DFT results

crystal  system  functional  remark  result
the aqueous cleavage of the Si-N bond of Si(OH)3-NHSi(OH)3 (a cluster model of silicon nitride) by water (helped by NH3)  3 further explicit waters, etchant at 1 mol/L, an alternative to the lowest path found, associative path  LC-ωPBE-D3(BJ)/SMD//B3LYP-D4  this method missed its lab check; ωB97M-V's Si-N barriers are far below those from measured etch rates  largest free energy barrier at 25 °C measured from the reactants or any preceding minimum 64.3 kJ/mol
aqueous reaction of H3PO4 with Si(OH)3–NHSi(OH)3 (a molecular model of silicon nitride) to cleave the Si–N linkage  3 additional explicit water molecules, 1 M etchant, associative pathway, not the lowest path found  r2SCAN-D4/SMD//B3LYP-D4  this method missed its lab check; ωB97M-V's Si-N barriers are far below those from measured etch rates  largest free energy barrier at 25 °C measured from the reactants or any preceding minimum 25.7 kJ/mol
the aqueous oxidation of the Si-Si bond of Si(OH)F-Si on an edge of a ten-atom cage cut from silicon and capped with H, as on a (100) face (a cluster model of silicon) by H2O2 with HF  3 further explicit waters, etchant at 1 mol/L, its parts already together, an alternative to the lowest path found, multistep oxidation  ωB97M-V/SMD//B3LYP-D4  this method missed its lab check  largest free energy barrier at 25 °C measured from the reactants or any preceding minimum 73.6 kJ/mol
HF2⁻ attack on the SiH(OH)-SiH2 Si-Si bond of the ring SiH(OH)(SiH2)5 in water (cluster model of amorphous Si)  extra explicit waters: 3, etchant: 1 M, mechanism: associative  ωB97M-V/SMD//B3LYP-D4  this method missed its lab check  largest free energy barrier at 25 °C measured from the reactants or any preceding minimum 51.6 kJ/mol; log10 of the pseudo-first-order Eyring rate constant per bond in s⁻¹ at 25 °C and 1 mol/L etchant 3.8; decimal logarithm of the second-order Eyring rate coefficient per bond in dm³ mol⁻¹ s⁻¹ at 25 °C and infinite dilution 3.8
the aqueous cleavage of the Ge-O bond of Ge(SiH3)3-OH (a cluster model of SiGe) by H2O2 (keeping its O-O bond)  3 further explicit waters, etchant at 1 mol/L, direct path with no adduct  ωB97M-V/SMD//B3LYP-D4  this method missed its lab check  largest free energy barrier at 25 °C measured from the reactants or any preceding minimum 100.9 kJ/mol; log10 of the pseudo-first-order Eyring rate constant per bond in s⁻¹ at 25 °C and 1 mol/L etchant -4.9; decimal logarithm of the second-order Eyring rate coefficient per bond in dm³ mol⁻¹ s⁻¹ at 25 °C and infinite dilution -4.9
cleavage of the Si–Si bond in the Si cluster model Si(SiH3)2F-SiH3 by aqueous NH2O⁻  3 additional explicit water molecules, 1 M etchant, associative pathway, not the lowest path found  ωB97M-V/C-PCM//B3LYP-D4  this method missed its lab check; rough, as a constrained structure stands in for a saddle  largest free energy barrier at 25 °C measured from the reactants or any preceding minimum 63.3 kJ/mol
Ge–Ge oxidation by H2SO5(aq) in the GeH2(OH)-GeH3 cluster model of Ge  3 additional explicit water molecules, 1 M preassociated etchant, stepwise oxidation  ωB97M-V/C-PCM//B3LYP-D4  this method missed its lab check; B3LYP-D4 and ωB97M-V disagree, so the saddle may be misplaced; probably too high, as this functional overestimates saddles with a long O-O bond; ωB97M-V's barriers for Ge and SiGe are far above those from measured etch rates  largest free energy barrier at 25 °C measured from the reactants or any preceding minimum 131.2 kJ/mol; log₁₀(k_TST/s⁻¹) per bond (25 °C, [preassociated etchant] = 1 M) -10.2
cleavage of the Si–Si bond in the Si cluster model Si(SiH3)F2-SiH3 by aqueous OH⁻  2 additional explicit water molecules, 1 M etchant, associative pathway, not the lowest path found  PBE0-D3(BJ)/SMD//B3LYP-D4  this method missed its lab check; rough, as a constrained structure stands in for a saddle  largest free energy barrier at 25 °C measured from the reactants or any preceding minimum 41.9 kJ/mol
Si-C bond of SiF3-CH2OH cleaved by water in aqueous solution (a cluster model of an as-made or plasma-treated low-k film)  pure water, 3 explicit water molecules added, associative alternative to the lowest pathway identified  r2SCAN-D4/SMD//B3LYP-D4  this method missed its lab check  largest free energy barrier at 25 °C measured from the reactants or any preceding minimum 114.1 kJ/mol
reaction of the SiO2 model cluster Si(OSiH3)2(OH)-OH with HF2⁻ and NH4⁺ in water that breaks the Si–O bond  associative alternative to the most favorable pathway found, 1 M etchant as a preformed complex, 3 added explicit waters  PBE0-D3(BJ)/SMD//B3LYP-D4  this method missed its lab check  largest free energy barrier at 25 °C measured from the reactants or any preceding minimum 68.7 kJ/mol
oxidation by aqueous HO2⁻ of the Ge–Ge bond in germanium modeled as a GeH2(GeH3)–GeH3 cluster  concerted oxidation with 4 additional explicit waters, etchant concentration 1 mol L⁻¹  ωB97M-V/SMD//B3LYP-D4  this method missed its lab check; probably too high, as this functional overestimates saddles with a long O-O bond; ωB97M-V's barriers for Ge and SiGe are far above those from measured etch rates  largest free energy barrier at 25 °C measured from the reactants or any preceding minimum 123.4 kJ/mol; log10 of the pseudo-first-order Eyring rate constant per bond in s⁻¹ at 25 °C and 1 mol/L etchant -8.8; decimal logarithm of the second-order Eyring rate coefficient per bond in dm³ mol⁻¹ s⁻¹ at 25 °C and infinite dilution -8.8
the aqueous cleavage of the Si-O bond of Si(C6H5)(OH)2-OSiH3 (a cluster model of a low-k film or a silane's monolayer) by water  3 further explicit waters, in pure water, an alternative to the lowest path found, associative path  PBE0-D3(BJ)/SMD//B3LYP-D4  this method missed its lab check  largest free energy barrier at 25 °C measured from the reactants or any preceding minimum 83.2 kJ/mol